Ba2MgP2 (Cmc21) / AK13 / hole effective mass mh* harmonically averaged over directions: 0.844 m_e
Rb2AsOF5 (I4mm) / GGA-PBEsol (remark: doubtful) / hole effective mass mh* harmonically averaged over directions: 4.065 m_e
SnHg₂ZnS₄ (I4̄2m) / r2SCAN meta-GGA / hole effective mass mh* harmonically averaged over directions: 0.614 m_e
In₂AlGaTe₃Se (Cm) / MS0 / hole effective mass mh* harmonically averaged over directions: 0.412 m_e
K₂GaO₂F (P3̄m1) / DFT-LDA (remark: doubtful) / hole effective mass mh* harmonically averaged over directions: 4.259 m_e
LaBiO₂Te (I4mm) / DFT-LDA / hole effective mass mh* harmonically averaged over directions: 0.546 m_e
Ba₃O₂S (P3̄m1) / TASK / hole effective mass mh* harmonically averaged over directions: 1.005 m_e
Au₂CaGeSe₂Te₂ (C2) / DFT-LDA / hole effective mass mh* harmonically averaged over directions: 0.762 m_e
SnBiSe₃ (R3̄) / r2SCAN+D3(BJ) (remark: doubtful: the gap is so narrow that the bands may be inverted) / hole effective mass mh* harmonically averaged over directions: 0.260 m_e
AgZn₂AlSeS₃ (Cm) / GGA-PBEsol / hole effective mass mh* harmonically averaged over directions: 0.431 m_e / Hill-averaged shear modulus GH: 26.81 GPa / polycrystalline Young's modulus (Hill): 71.69 GPa / highest Gamma-point phonon wavenumber of the calculated cell: 433.6 cm-1 / AgZn₂AlSe₄–AgZn₂AlS₄ mixing energy (I4̄2m endmembers as reference): 4.230 meV per atom / VRH Poisson's ratio: 0.337
NaLiH₄O₂BrI (Pm) / r2SCAN meta-GGA (remark: doubtful) / hole effective mass mh* harmonically averaged over directions: 0.977 m_e
Na5H4F (R-3m) / r2SCAN meta-GGA / hole effective mass mh* harmonically averaged over directions: 2.319 m_e
LaCuSeTe (R3̄m) / GGA-PBEsol / hole effective mass mh* harmonically averaged over directions: 0.368 m_e
CdHg2BeTe4 (I-4) / r2SCAN+D3(BJ)-ATM / hole effective mass mh* harmonically averaged over directions: 0.165 m_e
InPS₃ (Immm) / r2SCAN+SOC (remark: doubtful) / hole effective mass mh* harmonically averaged over directions: 0.882 m_e
AlSc₂Ga₂N₅ (R3̄m) / r2SCAN meta-GGA / hole effective mass mh* harmonically averaged over directions: 0.659 m_e